Mo on W's site in free-standing monolayer WSe2 (2H) under 2% biaxial tension by HSE06 (remark: not checked against measurements) → formation energy for q = 0, chemical potentials from bcc Mo and bcc W -0.38 eV